ordered In0.5Ga0.5Sb (Cm, no. 8), ε_biax = +2.4% in the (100) plane, all other strains zero / GGA-PBEsol / mean NN distance 2.732 Å / shortest In–neighbor distance in the first coordination shell 2.825 Å / maximum first-shell bond length around indium 2.870 Å
SnSeTe, sheet, on the lattice of MoSeTe / GGA-PBEsol / mean NN distance 2.811 Å / geometric thickness (center to center of the outermost atoms) 5.441 Å / Sn-site bond length averaged over the 6 nearest neighbours 3.149 Å
AlAs3Ga3P (Amm2, no. 38), uniaxial ε_[010] = +1.6%, ε⊥ = 0 / GGA-PBE / mean NN distance 2.451 Å / shortest Al–neighbor distance in the first coordination shell 2.464 Å / maximum first-shell bond length around aluminum 2.474 Å
HfNbS4, sheet, -2% biaxial strain in its plane / GGA-PBE / mean NN distance 2.489 Å / geometric thickness (center to center of the outermost atoms) 3.078 Å / shortest Nb–neighbor distance in the first coordination shell 2.479 Å / maximum first-shell bond length around niobium 2.487 Å
Ti2TaNbCo8 (R3m), +4.5% uniaxial strain along [11-20], other dimensions held / GGA-PBEsol / mean NN distance 2.445 Å / shortest Co–neighbor distance in the first coordination shell 2.324 Å / maximum first-shell bond length around cobalt 2.915 Å
K4NaCl5 (R-3m), +2.4% biaxial strain in the (0001) plane, other dimensions held / GGA-PBE / mean NN distance 3.155 Å / shortest K–neighbor distance in the first coordination shell 3.211 Å / maximum first-shell bond length around potassium 3.213 Å
Hg2SSe (P3m1), +2.4% biaxial strain in the (0001) plane, other dimensions held / GGA-PBEsol / mean NN distance 2.620 Å / shortest Hg–neighbor distance in the first coordination shell 2.590 Å / maximum first-shell bond length around mercury 2.707 Å
Al2IrRh (P4/mmm, no. 123), in the RhCoAl2 lattice / GGA-PBE / mean NN distance 2.533 Å / Ir-site bond length averaged over the 8 nearest neighbours 2.551 Å
Ca2O4Ru (Cmce, no. 64), ε_biax = +2% in the (001) plane, all other strains zero / r²SCAN / mean NN distance 2.104 Å / shortest O–neighbor distance in the first coordination shell 1.952 Å / maximum first-shell bond length around oxygen 2.343 Å
ordered Zr0.5Hf0.5O2 (R-3m, no. 166), in the ZrTiO4 lattice / GGA-PBEsol / mean NN distance 2.115 Å / Hf-site bond length averaged over the 8 nearest neighbours 2.129 Å
Pt2S3Tl (P-3m1, no. 164), ε_biax = +1.5% in the (0001) plane, all other strains zero / GGA-PBE / mean NN distance 2.498 Å / shortest S–neighbor distance in the first coordination shell 2.366 Å / maximum first-shell bond length around sulfur 2.435 Å
AuGaTe2 (P4/nmm, no. 129), ε_biax = +3% in the (001) plane, all other strains zero / GGA-PBE / mean NN distance 2.893 Å / shortest Ga–neighbor distance in the first coordination shell 2.900 Å / maximum first-shell bond length around gallium 3.013 Å
Cd3S2Se (P-3m1, no. 164), ε_biax = +1.5% in the (10-10) plane, all other strains zero / GGA-PBEsol / mean NN distance 2.742 Å / shortest Se–neighbor distance in the first coordination shell 2.812 Å / maximum first-shell bond length around selenium 2.826 Å
Cd2S3Sn2Te (Pmmm, no. 47), in the Pb2Sn2S3Te lattice / GGA-PBE / mean NN distance 2.984 Å / Cd-site bond length averaged over the 6 nearest neighbours 3.045 Å
CsRbAgAsCl6 (F-43m), on the lattice of CsRbAgSbCl6 / r²SCAN / mean NN distance 2.809 Å / As-site bond length averaged over the 6 nearest neighbours 2.539 Å
ordered GeS0.25Te0.75 (Pm, no. 6), uniaxial ε_[001] = +2%, ε⊥ = 0 / rev-vdW-DF2 / mean NN distance 2.720 Å / shortest S–neighbor distance in the first coordination shell 2.492 Å / maximum first-shell bond length around sulfur 2.589 Å